Calculated properties

Co2Sb3 (R-3c, No. 167) was studied in r2SCAN, where its elastic constant (C11) equals 176 GPa, its elastic constant (C12) equals 81.5 GPa, its elastic constant (C13) equals 80.9 GPa, its elastic constant (C33) equals 165 GPa, its elastic constant (C44) equals 82.7 GPa and its elastic constant (C14) equals -11.4 GPa.
Within r2SCAN, YRh6Ge4 (P-6m2, No. 187) is found to have an elastic constant (C11) of 303 GPa, an elastic constant (C12) of 136 GPa, an elastic constant (C13) of 156 GPa, an elastic constant (C33) of 275 GPa and an elastic constant (C44) of 95.6 GPa.
C15H12S4 (P21212, No. 18) was studied in r2SCAN+rVV10, where its elastic constant (C11) equals 24.7 GPa, its elastic constant (C12) equals 5.6 GPa, its elastic constant (C13) equals 8.7 GPa, its elastic constant (C22) equals 19.2 GPa, its elastic constant (C23) equals 10.9 GPa and its elastic constant (C33) equals 13.4 GPa.
MgVO3 (Pnma, No. 62) was studied in r2SCAN+U, where its elastic constant (C44) equals 106 GPa, its elastic constant (C55) equals 133 GPa and its elastic constant (C66) equals 95.8 GPa.
Within r2SCAN, Ba5Si6 (Cmmm, No. 65) is found to have an elastic constant (C44) of 21.2 GPa, an elastic constant (C55) of 45.0 GPa and an elastic constant (C66) of 10.3 GPa.
Er(SO4)(OH) (P21/c, No. 14) was studied in r2SCAN, where its elastic constant (C44) equals 43.0 GPa, its elastic constant (C55) equals 37.9 GPa, its elastic constant (C66) equals 55.4 GPa, its elastic constant (C15) equals -5.2 GPa, its elastic constant (C25) equals 2.9 GPa and its elastic constant (C35) equals 0.2 GPa.
Ba2CuAu2 (C2/m, No. 12) was studied in r2SCAN, where its elastic constant (C11) equals 60.7 GPa, its elastic constant (C12) equals 28.6 GPa, its elastic constant (C13) equals 24.9 GPa, its elastic constant (C22) equals 64.6 GPa, its elastic constant (C23) equals 32.9 GPa and its elastic constant (C33) equals 56.0 GPa.
Within r2SCAN, ScMnGa2 (Cmcm) is found to have an elastic constant (C11) of 167 GPa, an elastic constant (C12) of 41.0 GPa, an elastic constant (C13) of 73.8 GPa, an elastic constant (C22) of 152 GPa, an elastic constant (C23) of 53.0 GPa and an elastic constant (C33) of 160 GPa.
LaAlWO6 (P312, No. 149) was studied in r2SCAN, where its elastic constant (C11) equals 286 GPa, its elastic constant (C12) equals 131 GPa, its elastic constant (C13) equals 97.5 GPa, its elastic constant (C33) equals 192 GPa, its elastic constant (C44) equals 53.5 GPa and its elastic constant (C15) equals -29.9 GPa.
Ag2HfTeO6 (Fm-3m, No. 225) was studied in r2SCAN, where its elastic constant (C11) equals 392 GPa, its elastic constant (C12) equals 93.9 GPa and its elastic constant (C44) equals 70.6 GPa.
SmMgPd (P-62m) was studied in r2SCAN, where its elastic constant (C11) equals 93.2 GPa, its elastic constant (C12) equals 58.1 GPa, its elastic constant (C13) equals 63.1 GPa, its elastic constant (C33) equals 93.6 GPa and its elastic constant (C44) equals 28.4 GPa.
Within r2SCAN, Ti5NbC6 (C2/m, No. 12) is found to have an elastic constant (C11) of 543 GPa, an elastic constant (C12) of 136 GPa, an elastic constant (C13) of 138 GPa, an elastic constant (C22) of 543 GPa, an elastic constant (C23) of 139 GPa and an elastic constant (C33) of 540 GPa.
Within r2SCAN, Zr2Pd2P3 (C2/m, No. 12) is found to have an elastic constant (C46) of -4.5 GPa.
Within r2SCAN, CaBi4O9 (P2/c, No. 13) is found to have an elastic constant (C11) of 137 GPa, an elastic constant (C12) of 25.4 GPa, an elastic constant (C13) of 63.6 GPa, an elastic constant (C22) of 134 GPa, an elastic constant (C23) of 60.8 GPa and an elastic constant (C33) of 200 GPa.
Within r2SCAN, ZrRuIn5 (P4/mmm, No. 123) is found to have an elastic constant (C11) of 160 GPa, an elastic constant (C12) of 51.2 GPa, an elastic constant (C13) of 74.5 GPa, an elastic constant (C33) of 147 GPa, an elastic constant (C44) of 44.1 GPa and an elastic constant (C66) of 35.3 GPa.
CH3LaO7S (P43, No. 78) was studied in r2SCAN+rVV10, where its elastic constant (C11) equals 80.4 GPa, its elastic constant (C12) equals 22.8 GPa, its elastic constant (C13) equals 31.0 GPa, its elastic constant (C33) equals 96.5 GPa, its elastic constant (C44) equals 24.1 GPa and its elastic constant (C66) equals 7.6 GPa.
Within r2SCAN+rVV10, Na2Ag2TiS4 (I-42m, No. 121) (remark: elastically unstable) is found to have an elastic constant (C11) of 65.0 GPa, an elastic constant (C12) of 28.7 GPa, an elastic constant (C13) of 23.9 GPa, an elastic constant (C33) of 31.5 GPa, an elastic constant (C44) of -0.7 GPa and an elastic constant (C66) of 19.9 GPa.
Within r2SCAN+rVV10, C15H22AlNO (P-1, No. 2) is found to have an elastic constant (C45) of 1.5 GPa, an elastic constant (C46) of 0.3 GPa and an elastic constant (C56) of 1.3 GPa.
NiHf8Te6 (Pmmn, No. 59) was studied in r2SCAN, where its elastic constant (C44) equals 28.1 GPa, its elastic constant (C55) equals 39.3 GPa and its elastic constant (C66) equals 46.0 GPa.
Within r2SCAN, Fe6CN2 (C2/m, No. 12) is found to have an elastic constant (C11) of 283 GPa, an elastic constant (C12) of 105 GPa, an elastic constant (C13) of 108 GPa, an elastic constant (C22) of 274 GPa, an elastic constant (C23) of 101 GPa and an elastic constant (C33) of 277 GPa.
NiIn2Te4 (P1, No. 1) was studied in r2SCAN+rVV10, where its elastic constant (C45) equals 0.7 GPa, its elastic constant (C46) equals -1.6 GPa and its elastic constant (C56) equals 5.1 GPa.
RbI3 (Pnma, No. 62) was studied in r2SCAN+rVV10, where its elastic constant (C44) equals 4.1 GPa, its elastic constant (C55) equals 8.5 GPa and its elastic constant (C66) equals 6.4 GPa.
CsHSeO4 (P21/c, No. 14) was studied in r2SCAN, where its elastic constant (C44) equals 9.9 GPa, its elastic constant (C55) equals 7.9 GPa, its elastic constant (C66) equals 6.3 GPa, its elastic constant (C15) equals 1.6 GPa, its elastic constant (C25) equals -0.8 GPa and its elastic constant (C35) equals -2.2 GPa.
Within r2SCAN, Cr3Se3S (Cm, No. 8) is found to have an elastic constant (C46) of -7.9 GPa.
CoMoTeO6 (P21212, No. 18) was studied in r2SCAN+U+rVV10, where its elastic constant (C11) equals 178 GPa, its elastic constant (C12) equals 82.4 GPa, its elastic constant (C13) equals 34.7 GPa, its elastic constant (C22) equals 164 GPa, its elastic constant (C23) equals 18.2 GPa and its elastic constant (C33) equals 89.4 GPa.
Within r2SCAN, Mg8Ir2In (C2/m) is found to have an elastic constant (C44) of 16.9 GPa, an elastic constant (C55) of 23.8 GPa, an elastic constant (C66) of 5.5 GPa, an elastic constant (C15) of -8.6 GPa, an elastic constant (C25) of 8.2 GPa and an elastic constant (C35) of -1.8 GPa.
NbPd2Te3 (P21/m, No. 11) was studied in r2SCAN+rVV10, where its elastic constant (C46) equals 12.4 GPa.
Cs2Pd3S4 (Fmmm, No. 69) was studied in r2SCAN+rVV10, where its elastic constant (C11) equals 67.6 GPa, its elastic constant (C12) equals 31.6 GPa, its elastic constant (C13) equals 15.5 GPa, its elastic constant (C22) equals 71.7 GPa, its elastic constant (C23) equals 17.7 GPa and its elastic constant (C33) equals 29.7 GPa.
Li2VO2(PO4) (Pna21) was studied in r2SCAN, where its elastic constant (C11) equals 105 GPa, its elastic constant (C12) equals 24.2 GPa, its elastic constant (C13) equals 48.4 GPa, its elastic constant (C22) equals 158 GPa, its elastic constant (C23) equals 34.3 GPa and its elastic constant (C33) equals 154 GPa.
Within r2SCAN, ScMgRh5P2 (P4/mmm, No. 123) is found to have an elastic constant (C11) of 291 GPa, an elastic constant (C12) of 105 GPa, an elastic constant (C13) of 144 GPa, an elastic constant (C33) of 262 GPa, an elastic constant (C44) of 94.2 GPa and an elastic constant (C66) of 89.9 GPa.
BiVO3 (P21/c, No. 14) was studied in r2SCAN+U, where its elastic constant (C46) equals -0.3 GPa.
Within r2SCAN, Ag6SbAsS6 (R3) is found to have an elastic constant (C15) of 0.1 GPa.